First-principles data

Q: What does HSE06 + spin-orbit coupling give for the interface of InGaSb (18.75% In) with In₀.₂₅Ga₀.₇₅As₀.₃₁₂₅Sb₀.₆₈₇₅, pseudomorphic on InP₀.₅₆₂₅Sb₀.₄₃₇₅(001)?
A: The conduction band offset ΔE_c (positive if lower in In₀.₁₈₇₅Ga₀.₈₁₂₅Sb) is -0.265 eV, the valence band offset ΔE_v (positive if lower in In₀.₂₅Ga₀.₇₅As₀.₃₁₂₅Sb₀.₆₈₇₅) is 0.082 eV, the calculated bandgap of In₀.₁₈₇₅Ga₀.₈₁₂₅Sb is 0.389 eV and the calculated bandgap of In₀.₂₅Ga₀.₇₅As₀.₃₁₂₅Sb₀.₆₈₇₅ is 0.206 eV.

Q: What does r2SCAN+rVV10 give for Pm-3m Ni3Si(111) on C2/c Ta2O5(100) (remark: this method failed a lab check: work of separation)?
A: The work of interfacial separation is 0.96 J/m^2.